1. ordered In0.5Al0.5F2 (space group Pnma, #62), (010) slab: r2SCAN ionization potential 4.68 eV